DFT results

GaCa(110) [Cmcm], Ca termination above Ga; r²SCAN; vacuum work function: 2.47 eV
Co3W(0001) [P-6m2], Co termination above W; r²SCAN; vacuum work function: 4.38 eV
AuRuSc2(100) [P4/mmm], half a layer of RuAu termination above 2 Sc; r²SCAN; vacuum work function: 3.87 eV
V2NbB4(001) [Immm], V termination above B; r²SCAN; vacuum work function: 3.78 eV
Cr4ZnCuSe8(111) [F-43m], half a layer of Cr termination above Cu; r²SCAN; vacuum work function: 4.90 eV
MgSc3O(100) [Pm-3m], Sc2O termination above ScMg; r²SCAN; vacuum work function: 3.16 eV
β-MoGe2 [I4/mmm], (001) surface, ending in Ge over Mo; r²SCAN; vacuum work function: 4.50 eV
IrTa(100) [Pmma], IrTa termination above IrTa; r²SCAN; vacuum work function: 4.41 eV
Ag2NiCr3Se8 [R-3m], (01-12) surface, ending in Ag over 2 Se; r²SCAN; vacuum work function: 4.91 eV
ZnAu2AgMg2Sc2(100) [P-4m2], ScMgAuZn termination above ScMgAgAu; r²SCAN; vacuum work function: 3.82 eV
DyPtP [P-6m2], (10-10) surface, ending in P over Pt; r²SCAN; vacuum work function: 5.64 eV
Ir2Ca2Si(11-1) [C2/c], Ca termination above Si; r²SCAN; vacuum work function: 2.90 eV
MnMgGe(001) [P4/nmm], Mg termination above Ge; r²SCAN; vacuum work function: 3.46 eV
CrAs(10-11) [P63/mmc], Cr termination above As; r²SCAN; vacuum work function: 3.81 eV
Sr3In11 [Immm], (123) surface, ending in In over In and 2 In; r²SCAN; vacuum work function: 3.77 eV
Nb3FeS6(10-10) [P6322], FeNb2S4 termination above Nb2S4; r²SCAN; vacuum work function: 4.41 eV